First-principles data

compound, symmetry, case, theory, result
Ni₂Ca₅Sb (105), I4/mcm, ISPIN = 1, PBEsol, surface energy per unit area 0.75 J m⁻²
chalcopyrite MgSiAs₂, I4̄2d, face: (1 0 2), a search for surface states (r2SCAN+rVV10), calculated combined extension of occupied and unoccupied surface states into the gap 0.56 eV; calculated energy by which filled surface states extend into the bandgap 0.09 eV; calculated extent of unoccupied surface states into the band gap 0.47 eV
Ni₂ScAs₂ (112), P4/nmm, slab: large, RPBE, adsorption energy of atomic hydrogen at the GGA-RPBE level -0.59 eV; adsorption energy of atomic chlorine at the GGA-RPBE level -1.58 eV; DFT-RPBE ΔΔE_ads(H − Cl) 0.99 eV
SnAl₃Ba, I4mm, -, r2SCAN, bulk elastic modulus 50 GPa